Q: What does r²SCAN give for trigonal strontium iron chromium oxide Sr5Fe2Cr3O14 in #164?
A: The magnetic moment is 0.17 μB/atom.

Task: estimate the r²SCAN result for orthorhombic CoFeGeO4 in #62.
Answer: magnetic moment 0.00 μB/atom

Task: estimate the PBE+U result for monoclinic calcium vanadium fluoride CaVF7 in #11.
Answer: magnetic moment 0.00 μB/atom

Q: What does PBEsol give for tetragonal Pt-Ni-Cu compound PtNi4Cu5 in #123?
A: The magnetic moment is 0.11 μB/atom.

Q: What does r²SCAN give for rhombohedral barium chromium oxide Ba4CrO6 in #167?
A: The magnetic moment is 0.18 μB/atom.

Task: estimate the optB86b-vdW result for L21 InMnNi2.
Answer: magnetic moment 1.05 μB/atom
Experiment gives it a saturation moment per atom of 1.11 μB (L21, spontaneous magnetisation at 4.2 or 5 K).

Task: estimate the r²SCAN result for Sr2RuNbO6 in I4/m (-1.5% biaxial strain in the (001) plane).
Answer: magnetic moment 0.10 μB/atom

Q: What does LDA give for cubic nickel mercury fluoride NiHgF3 in #221?
A: The magnetic moment is 0.38 μB/atom.